{"compound": "bare a-HfO2", "system": "reaction Ru(EtCp)2 → Ru(EtCp)* + EtCp* (Ru(EtCp)2 = bis(ethylcyclopentadienyl)ruthenium), 1.19 nm² supercell", "method": "rev-vdW-DF2//r2SCAN+rVV10", "remark": "not checked against measurements; one patch of a glass that a learned potential made", "ΔEr for forming the adsorbed products from the non-interacting reactants, with the surface annealed [eV]": -0.42}
{"compound": "clean W(110)", "system": "reaction SiH(NMe2)3 → SiH(NMe2)2* + NMe2* (SiH(NMe2)3 = tris(dimethylamino)silane) at a full inhibitor layer of (dimethylamino)trimethylsilane (bound by SiMe3(NMe2) → SiC5H14N* + ½ H2; 2.0 per nm²), 1.48 nm² surface unit cell, gas-phase pressure of 10 Pa", "method": "transition-state theory on r2SCAN+rVV10", "remark": "not checked against measurements; from a constrained structure, not a true saddle; other bonds change too; the inhibitors move aside, over an unknown barrier; the top may be a constrained point on the way into the layer; with estimated vibrations", "lg(A/s⁻¹) for the forward reaction of the adsorbed reactant, T = 250 °C": 12.1, "common logarithm of the forward reaction rate coefficient (per second, from the adsorbed state) at 250 °C": -1.7}